DFT results

We ran r2SCAN meta-GGA on the neutral Ir self-interstitial in Cu3Ir4O12 in Im-3 (38 atoms/cell) and found that its maximum displacement of a host atom from its unrelaxed position is 0.446 Å.
When neutral Ba on the K site in V2MnBaK2O8 in P-3m1 (28 atoms/cell) is calculated with r2SCAN meta-GGA, the maximum displacement of a host atom from its unrelaxed position is 0.517 Å.
When the neutral Cu interstitial in Ge8SSe7 in Cm (32 atoms/cell) is calculated with r²SCAN+rVV10, the maximum displacement of a host atom from its unrelaxed position is 0.735 Å.
When a neutral O interstitial in RuNi3Si4 in R3 (32-atom cell) is calculated with r2SCAN meta-GGA, the maximum displacement of a host atom from its unrelaxed position is 0.453 Å.
We ran r2SCAN meta-GGA on the neutral Cu interstitial in CrMn2GeS6 in R3 (30 atoms/cell) and found that its maximum displacement of a host atom from its unrelaxed position is 0.168 Å.
When the neutral Hf self-interstitial in CuHfSc in I4mm (27 atoms/cell) is calculated with r2SCAN meta-GGA, the maximum displacement of a host atom from its unrelaxed position is 3.277 Å.
We ran r2SCAN meta-GGA on the neutral Ge self-interstitial in Ge2C in I41/amd (30 atoms/cell) and found that its maximum displacement of a host atom from its unrelaxed position is 2.108 Å.
We ran r2SCAN meta-GGA on the neutral Hf self-interstitial in PdZr2Hf in P4/mmm (32 atoms/cell) and found that its maximum displacement of a host atom from its unrelaxed position is 1.283 Å.
We ran r2SCAN meta-GGA on the neutral Ar interstitial in Ca5P3H in P63/mcm (36 atoms/cell) and found that its maximum displacement of a host atom from its unrelaxed position is 1.430 Å.
When a neutral Ti vacancy (6-fold site) in AlTi2BaO6 in Cm (30 atoms/cell) is calculated with r2SCAN meta-GGA, the maximum displacement of a host atom from its unrelaxed position is 0.412 Å.
We ran r2SCAN meta-GGA on a neutral Ta vacancy (site 3 of 7) in W3Ta13 in Amm2 (32 atoms/cell) and found that its maximum displacement of a host atom from its unrelaxed position is 0.160 Å.
We ran r2SCAN meta-GGA on the neutral H interstitial in Al3Ca4Si in Pmm2 (32 atoms/cell) and found that its maximum displacement of a host atom from its unrelaxed position is 0.070 Å.
We ran r2SCAN meta-GGA on the neutral Fe self-interstitial in Fe2La2GeSi in P4mm (24 atoms/cell) and found that its maximum displacement of a host atom from its unrelaxed position is 0.272 Å.
When the neutral Ne interstitial in GaRbSbH in P3m1 (36 atoms/cell) is calculated with r2SCAN meta-GGA, the maximum displacement of a host atom from its unrelaxed position is 0.184 Å.
When a neutral N interstitial in Sc2Ag3 in I4/mmm (25-atom cell) is calculated with r2SCAN meta-GGA, the maximum displacement of a host atom from its unrelaxed position is 0.467 Å.
When the neutral O interstitial in Ga7Zn5La in C2 (26 atoms/cell) is calculated with r2SCAN meta-GGA, the maximum displacement of a host atom from its unrelaxed position is 0.311 Å.